We ran r2SCAN on a perfect crystal of fcc Cu (tensile test along the (-1-15) normal at 0 K with fixed in-plane lattice parameters and no shear, slip prevented by using the smallest cell, tension taken as positive) and found that its normal stress σ_n (ε = 0%) is 0.0 GPa, its normal stress σ_n (ε = 3%) is 5.5 GPa, its normal stress σ_n (ε = 6%) is 10.2 GPa, its normal stress σ_n (ε = 9%) is 14.2 GPa, its normal stress σ_n (ε = 12%) is 17.2 GPa and its normal stress σ_n (ε = 15%) is 19.8 GPa.